Computed values

beta-Ga2O3 (space group C2/m), Be_Ga-Zr_Ga, lowest-energy structure taken separately for each charge by DFT-r2SCAN (remark: the supercell may bias an open shell's anisotropy; not checked against measurements) -> dΔE_f/dε for (001) in-plane biaxial strain (positive in tension), q = +1, εF = 0 at the VBM -10 meV/%, strain coefficient of the formation energy for uniaxial stress along [100], tension positive, charge state q = +1, EF = VBM 0 meV/%
β-phase Si3N4(10-10) with 4.5 NH2 and 4.5 NH per nm² and 6.0 HF per nm² adsorbed on it, removal of one surface atom as SiF4(g), in-plane supercell area: 1.32 nm2 by rev-vdW-DF2//r2SCAN+rVV10 (remark: not checked against measurements; an upper bound) -> E_removal (easiest site found, any ligands from the surface) 3.08 eV
bare Al(111) surface, reaction Si2H6 → SiH3* + SiH3* (dissociative adsorption), 1.10 nm² simulation cell by rev-vdW-DF2//r2SCAN+rVV10 (remark: not checked against measurements) -> pre-reaction adsorption energy, negative when bound -0.31 eV, best-site reaction energy, separated reactants to product (best of the sites found) -0.42 eV
gas-phase ligand exchange MoO2(acac)2 + Zn(C2H5)2 → MoO2(C2H5)(acac) + Zn(C2H5)(acac), acac: acetylacetonate by r2SCAN-D4//ωB97X-D3(BJ) (remark: not checked against measurements) -> ΔH of reaction at 298 K -21.9 kJ mol⁻¹
α-Al2O3, Ga_Al-H_i, μ_tot(q = +1) = 0 μB, μ_tot(q = 0) = 1 μB, q = +1 in a metastable atomic configuration by HISS (remark: one charge is never the lowest (negative U)) -> configuration coordinate displacement ΔQ for the +1/0 transition 2.20 amu^½ Å, maximum ionic displacement between the +1 and 0 charge states 1.03 Å
amorphous In-Ga mixed oxide with a molar In-to-Ga ratio of 1:1, Ga atom (bonded to 5 O at 1.83 to 2.10 Å), non-defective cell, melt-quench realization 6 by HSE06 on r2SCAN geometries (remark: such values missed their lab check; a learned potential made the glass; the sign means little, as η is near 1) -> ⁷¹Ga C_Q -24.0 MHz
Si-O bond-breaking step in wet etching of SiO2 (modeled by the Si(OH)3-OSi(OSiH3)3 cluster) by liquid water, in neat water with 3 additional explicit waters, associative route by ωB97M-V/SMD//B3LYP-D4 (remark: this method missed its lab check) -> relative electronic energy of the pre-reactive complex (separated reactants set to zero) -46.9 kJ mol⁻¹, electronic energy of the first saddle point (Si–O bond formation) measured from the separated reactants -16.0 kJ mol⁻¹, electronic energy of formation of the first intermediate (adduct) from the isolated reactants -20.5 kJ mol⁻¹, TS2 electronic energy (H transfer, vs. free reactants) 10.5 kJ mol⁻¹, ΔE_elec of INT2 (adduct) vs. separated reactants 4.2 kJ mol⁻¹, TS3 electronic energy (H transfer, vs. free reactants) 11.1 kJ mol⁻¹
P21/c ZrO2 with 6.25% of the cations replaced by Sc and 3.12% by Mo, fully relaxed, single Zr29Sc2MoO64 SQS by r2SCAN+rVV10 (remark: not checked against measurements) -> E − E_Pca2_1 -32.8 meV per formula unit
aqueous SiF3-NHBH2 + HF2⁻ reaction (Si–N cleavage, SiBN cluster model), 3 additional explicit water molecules, 1 M etchant, associative mechanism by PBE0-D3(BJ)/SMD//B3LYP-D4 (remark: this method missed its lab check; the change with temperature is unreliable; ωB97M-V's Si-N barriers are far below those from measured etch rates) -> log₁₀(k_TST/s⁻¹) per bond (80 °C, [etchant] = 1 M) 5.4
a-SiOCN containing 11 at.% H (Si40O40N18C10H14 cell), reaction Si-O + HBr → Si-Br + H-O of one molecule with one Si-O bond, attack on the Si of an SiO4 unit at one 1.63 Å bond chosen for a low saddle point, leaving O shared by 2 Si with a bridging angle of 144° by r2SCAN on r2SCAN+rVV10 geometries (remark: barely checked against measurements; the glass is a bond-switching model; probably about 0.2 eV too low, to judge by coupled cluster on molecules) -> ΔE‡ (relative to the separated gas molecule and glass) 0.64 eV, energy barrier relative to the most stable pre-reaction complex at the bond 0.92 eV
P21/c ZrO2 with 3.12% of the cations replaced by Ba and 3.12% by Mo, fully relaxed, single Zr30BaMoO64 SQS by DFT-r2SCAN -> εr^S (static, mean) 22.1, minimum principal value of the static relative permittivity tensor at fixed strain 17.8, intermediate principal component of the static permittivity tensor (clamped) 23.3, largest eigenvalue of the static dielectric tensor at fixed strain 25.2
aqueous conversion of [Sn(NO3)2(H2O)2] (roughly pentagonal pyramidal, singlet, ligand bound by 4 O) to [Sn(NO3)2(H2O)3] (square pyramidal, singlet, ligand bound by 2 O), balanced by liquid water; ligand, in any protonation state: nitrate by LC-ωPBE-D3(BJ)/SMD//B3LYP-D4 with no outer waters (remark: not checked against measurements) -> standard Gibbs energy change at 25 °C 8.9 kJ mol⁻¹
amorphous HfAl2O5, reaction Hf-O + H2 → Hf-H + H-O of one molecule with one Hf-O bond, at one 2 Å bond picked as typical, with the attacked Hf bonded to 7 O, and the leaving O to 1 Al and 2 Hf at angles of 103° and 121° to the bond by r2SCAN on r2SCAN+rVV10 geometries (remark: barely checked against measurements; a learned potential made the glass; probably about 0.2 eV too low, to judge by coupled cluster on molecules; the search is unsure in glasses with a metal; the attacked bond doesn't fully break) -> ΔE‡ (relative to the separated gas molecule and glass) 2.33 eV
gas-phase ion-pair formation e⁻ + Hdmamp → CH3C(CH2)(CH3)OH⁻ + NMe2⁺ (rearranged) + e⁻, parent molecule: 1-dimethylamino-2-methyl-2-propanol by ωB97M-V//ωB97X-D3(BJ) (remark: not checked against measurements) -> thermodynamic threshold (T = 0 K) 8.48 eV
structurally distorted (100)-oriented cubic TaN with a bare surface, F atom (bonded to C, and to Ta of the surface) of intact adsorbed CHF3, adsorbate coverage of 0.65 per nm² by RPBE ΔSCF on r2SCAN+rVV10 geometries (remark: not checked against measurements; the thin slab distorts; the surface is metastable, as it has a lower form; the slab is probably too thin, so it may be 0.4 eV off) -> ΔBE(F 1s) vs. F bonded to C in CHF3(g) (adsorbate-free surface work function Φ added) -2.23 eV
amorphous In-Zn oxide (In:Zn = 1:3), 54 Zn atoms, defect-free, quenched sample 6 by HSE06 on r2SCAN geometries (remark: such values missed their lab check; a learned potential made the glass) -> overall mean magnitude of the ⁶⁷Zn NMR quadrupolar coupling C_Q 22.0 MHz, mean absolute ⁶⁷Zn quadrupolar coupling constant C_Q over the 49 sites coordinated by 4 O atoms 20.6 MHz, mean absolute ⁶⁷Zn quadrupolar coupling constant C_Q over the 3 sites coordinated by 5 O atoms 22.1 MHz
a-La2Hf2O7, reaction La-O + NH3 → La-NH2 + H-O of one molecule with one La-O bond, mean value for 3 representative bonds by PBE0-D3(BJ) on r2SCAN+rVV10 geometries (remark: the same calculation in r2SCAN+rVV10 missed its lab check on reaction energies; a learned potential made the glass; the search is unsure in glasses with a metal; at some sites the attacked bond doesn't fully break; at some sites it includes a lasting rearrangement of the glass; at some sites the energy may include a settling of the glass) -> reaction energy relative to the gas-phase molecule and the pristine glass (negative = exothermic) 1.02 eV
OsSi (space group Pm-3m), unsupported (110) film with a thickness of 2.29 nm, made, 11-layer slab by RPBE on rescaled r2SCAN geometries (remark: not checked against measurements) -> excess energy with respect to bulk at 0 K 0.113 eV per atom, excess energy per unit nominal surface area at 0 K 1.59 J m-2
wurtzite ZnO (space group P63mc), Te on O's site, net spin 1 μB at charge +1 and 0 μB at charge 0 by DD-r2SCAN (remark: such barriers missed their lab check, and real ones can be far lower) -> height of the crossing point above the initial-state minimum in the configuration coordinate diagram, electron capture at q = +1 0.78 eV, Marcus-theory energy barrier to electron capture, initial charge +1 0.77 eV, ΔEb for h⁺ capture (Marcus), initial charge state 0 0.15 eV
otherwise hydrogen-terminated diamond(110), reaction C2H4(g) → C2H4* (addition to dangling bonds; one C atom bonds to the bare site) at a bare C atom, co-adsorbed H on an adjacent C, slab supercell with 1.07 nm² surface area per side by ωB97M-V//r2SCAN+rVV10 with a CCSD(T) cluster correction (remark: not checked against measurements) -> pre-reaction adsorption energy, negative when bound -0.25 eV, reaction energy relative to the separated reactants -0.11 eV
HfS2 (P-3m1) with Br replacing 2.08% of the S atoms, i.e. 6.2×10²⁰ Br atoms per cm³, layered crystal in bulk form, neutral dopant superlattice, r2SCAN+rVV10 cell parameters of the undoped host, SOC excluded by HSE06 on r2SCAN+rVV10 geometries (remark: this method missed its lab check) -> computed ΔEg on doping (host-like band edges) 0.007 eV
zinc-blende InP (space group F-43m), Ga on P's site, charge 0, spin 1, about C3v symmetry, nucleus: In with 1 Ga at 2.54 Å and 3 P at 2.57 Å, 2.54 Å from the atom with the most spin by DFT-HSE06 (remark: the ground state is unsure) -> local spin population from Voronoi analysis 0.000 electrons, site-projected net spin of s character (PAW sphere) -0.010 electrons, PAW-sphere p spin population of the atom -0.012 electrons, Nd↑ − Nd↓ in the atom's PAW sphere 0.012 electrons
H_i in the interfacial region of Si2N2O on Si(001), 0.5 Å into Si from interface 1, 1 Si bonds at q = +1, 1 Si bonds at q = -1 by TASK (remark: one site in one model; includes a wider rearrangement of the stack; not converged with the cell's size; the same calculation in HSE06 missed its lab check) -> (+1/-1) charge transition level above the Si VBM 0.43 eV
monoclinic HfO2 (space group P21/c), N on O's site next to S on O's site, in its lowest form at each charge by DFT-r2SCAN (remark: its two charges lie on unlike sites or axes; not checked against measurements) -> transition level (+1/-1) above Ev 2.11 eV, pressure coefficient of the (+1/-1) transition level relative to the valence band maximum -1 meV/GPa, pressure dependence of the (+1/-1) level depth below EC, d(EC − ET)/dP 6 meV/GPa